Calculated properties

Bi2GeN2O2 (P-3m1)
functional: GW (G0W0@r²SCAN)
onset of strong absorption (10 per μm): 2.859 eV
reflectance at 589 nm: 25.32 %
refractive index at 589 nm: 3.022
extinction coefficient at 589 nm: 0.096
refractive index at 193 nm: 1.960
extinction coefficient at 193 nm: 1.855

SrCaMo2O8 (I-4)
functional: SCAN
onset of strong absorption (10 per μm): 4.347 eV
reflectance at 589 nm: 13.92 %
refractive index at 589 nm: 2.190
extinction coefficient at 589 nm: 0.000
refractive index at 193 nm: 2.101
extinction coefficient at 193 nm: 0.640

P4Se2S3 (C2/c), on the lattice of As4Se2S3
functional: rev-vdW-DF2
onset of strong absorption (10 per μm): 1.375 eV
reflectance at 589 nm: 32.58 %
refractive index at 589 nm: 3.325
refractive index at 193 nm: 2.118
extinction coefficient at 193 nm: 1.522

CuC2N3 (Cmcm)
functional: HSE06+D3(BJ)
onset of strong absorption (10 per μm): 3.871 eV
reflectance at 589 nm: 13.19 %
refractive index at 589 nm: 2.140
extinction coefficient at 589 nm: 0.000
refractive index at 193 nm: 2.185
extinction coefficient at 193 nm: 1.327

PbHfS3 (R-3)
functional: r2SCAN meta-GGA
onset of strong absorption (10 per μm): 2.379 eV
reflectance at 589 nm: 32.82 %
refractive index at 589 nm: 3.679
extinction coefficient at 589 nm: 0.106
refractive index at 193 nm: 1.742
extinction coefficient at 193 nm: 1.512

Mg4ZnHgAs4 (P3m1), -1.5% uniaxial strain along [0001]
functional: HSEsol
onset of strong absorption (10 per μm): 1.877 eV
reflectance at 589 nm: 41.10 %
refractive index at 589 nm: 4.366
extinction coefficient at 589 nm: 0.926
refractive index at 193 nm: 1.258
extinction coefficient at 193 nm: 2.638

GaAlO3 (Pnma)
functional: DFT (PBEsol)
onset of strong absorption (10 per μm): 4.175 eV
reflectance at 589 nm: 12.70 %
refractive index at 589 nm: 2.107
extinction coefficient at 589 nm: 0.000
refractive index at 193 nm: 2.344
extinction coefficient at 193 nm: 0.680

NiTa2O6 (Cmmm)
functional: r2SCAN meta-GGA
remark: not the ground state
onset of strong absorption (10 per μm): 3.148 eV
reflectance at 589 nm: 18.87 %
refractive index at 589 nm: 2.536
extinction coefficient at 589 nm: 0.023
refractive index at 193 nm: 1.936
extinction coefficient at 193 nm: 1.281

SiCl4 (I-43m), at 0.5 GPa
functional: HSE06+D3
onset of strong absorption (10 per μm): 7.916 eV
reflectance at 589 nm: 4.995 %
refractive index at 589 nm: 1.576
extinction coefficient at 589 nm: 0.000
refractive index at 193 nm: 1.778
extinction coefficient at 193 nm: 0.000

ordered Cd0.8Zn0.2S (I-4m2), -2.4% biaxial strain in the (001) plane
functional: HSE06 hybrid DFT
onset of strong absorption (10 per μm): 3.597 eV
reflectance at 589 nm: 17.61 %
refractive index at 589 nm: 2.446
refractive index at 193 nm: 3.040
extinction coefficient at 193 nm: 1.153

Zr2PtS6 (P-31m)
functional: mBJ
onset of strong absorption (10 per μm): 2.014 eV
reflectance at 589 nm: 40.40 %
refractive index at 589 nm: 4.285
extinction coefficient at 589 nm: 0.908
refractive index at 193 nm: 1.798
extinction coefficient at 193 nm: 1.696

Bi2AlS4I (C2/m), -1% biaxial strain in the (001) plane
functional: r2SCAN meta-GGA
onset of strong absorption (10 per μm): 2.675 eV
reflectance at 589 nm: 30.86 %
refractive index at 589 nm: 3.498
extinction coefficient at 589 nm: 0.077
refractive index at 193 nm: 1.353
extinction coefficient at 193 nm: 1.412